Simulation summary

At the r²SCAN level, a Ga atom (bonded to 5 O; 3.63 Å from the defect) at interstitial H (charge +1; as a hydroxyl; nearest metals Ga at 2.3 Å, In at 2.5 Å, In at 2.8 Å, In at 3.1 Å and Zn at 3.2 Å) in a-InGaZnO4 obtained at a quenching rate of 3 K ps⁻¹ (remark: not checked against measurements; a learned potential made the glass; without the cell's charged background, about 0.2 eV higher per unit of positive charge; with the core hole its sign may differ) shows an initial-state Ga 1s binding energy relative to the average for gallium in the defect-free film of 0.03 eV and an initial-state contribution to the Ga 1s binding energy shift, referenced to the same atom with no defect present of 0.14 eV.

According to r²SCAN, a Ga atom (bonded to 5 O; 3.40 Å from the defect) at an O vacancy (charge +2; the missing O was bonded to 1 In and 2 Ga; nearest metals In at 1.8 Å, Ga at 2.1 Å, Ga at 2.9 Å, Zn at 3.2 Å and Ga at 3.3 Å) in amorphous phase of In-Ga-Zn-O with 1:2:1 cation stoichiometry (remark: not checked against measurements; a learned potential made the glass; without the cell's charged background, about 0.2 eV higher per unit of positive charge; with the core hole its sign may differ) has an initial-state Ga 1s binding energy relative to the average for gallium in the defect-free film of 0.03 eV and an initial-state contribution to the Ga 1s binding energy shift, referenced to the same atom with no defect present of -0.07 eV.